First-principles data

Compound  Space group  Method  Formation energy [eV/atom]
Ce1 K2 Se4 Y1  P2/m  r2SCAN+rVV10  -2.0
Rh2 Sn7 Y3  Cmmm  r2SCAN  -0.6